Simulation summary

| Formula | Symmetry | System | Theory | Remark | Effective mass of electrons [m_e] |
|---|---|---|---|---|---|
| Cd4Hg2SeSTe4 | C222 | - | DFT (r2SCAN) | - | 0.04 |
| GaAlNSb | Cc | - | DFT (LDA) | - | 0.08 |
| TiSiO4 | P-42_1m | - | DFT (PBEsol) | - | 1.99 |
| ordered In0.2Al0.4Ga0.4Sb | Imm2 | - | MGGAC | - | 0.19 |
| ordered CaSn0.5Si0.5O3 | C2/m | - | DFT (r2SCAN) | - | 0.42 |
| HgZn2Se3 | Cc | - | DFT (LDA) | - | 0.03 |
| Ba2Ca2P2O | I4/mmm | - | LMBJ | - | 0.35 |
| CaZnSiGeN4 | I-4 | - | DFT (r2SCAN) | - | 0.28 |
| YScVAsO8 | I-4m2 | - | revTPSS | - | 2.38 |
| Ca3Bi3As2PSeS2 | P1 | - | DFT (PBEsol) | - | 0.52 |
| ordered Hf0.2Zr0.8Se2 | C2/m | two-dimensional structure, 1L | rVV10 | doubtful | 0.38 |
| SnO2 | P-3m1 | two-dimensional structure, 1L | rev-vdW-DF2 | - | 0.35 |